compound; symmetry; functional; result
Ba2CuSi2O7; C2/c; DFT (r2SCAN); "effective mass of holes at an angle of 10° to [101] 3.5 m_e; effective mass of holes at an angle of 11° to [101̄] 8.3 m_e"
AgAlO2; R3m; DFT (r2SCAN); "effective hole mass parallel to the ab plane 2.6 m_e; hole effective mass along the c axis 0.88 m_e"